Computed values

compound  space group  system  measured  functional  remark  magnetic moment per atom [μB/atom]
Ag3F7Ru  Cm, No. 8  -  -  HSE06  -  0.18
Pb2ErSbO6  Fm-3m  -  -  PBEsol  -  0.30
RaCr2Bi2  I4/mmm  +1% biaxial strain in the (110) plane  -  HSE06  -  0.00
Cr2N4TiV  P2/m, No. 10  -  -  PBEsol  doubtful: it relaxed to a cell whose proportions differ from the given one's by over 8%  0.49
iron chromium sulfide  Fd-3m, No. 227  ε_[001] = +1%, uniaxial  unstrained FeCr2S4 (spinel, Fd-3m): saturation moment per atom = 0.214 μB  HSE06  -  0.29
Cs2MoI3Br3  P-3m1  +1% biaxial strain in the (0001) plane  -  r2SCAN  -  0.22
Co6Fe5In  Immm, No. 71  -  -  r2SCAN  -  2.08
FeNi2O6Ta  R3, No. 146  -  -  r2SCAN  -  0.50
Co3Si  Fm-3m, No. 225  in the Ru3Si lattice  -  HSE06  -  1.36
SrEuGa8  C2/m  -  -  PBEsol  -  0.69
CrSe4Zn3  P-43m, No. 215  magnetic moments reversed on every other (001) plane  -  r2SCAN-L  -  0.00
Zr2CoNiPb2  P-4m2  -  -  PBEsol+SOC  -  0.11
FeNi7B4  Cmm2  +4.5% shear strain between [001] and [010]  -  r2SCAN  -  0.23
Ca4CuO5  I4/m, No. 87  in the Ca4AgO5 lattice  -  LDA  -  0.00
GeNiO3  R-3, No. 148  R-3 atomic arrangement with 25% mixed pairs  -  PBEsol  -  0.40
ZrNi8  I4/mmm  spins alternating (001) planes  -  r2SCAN  -  0.00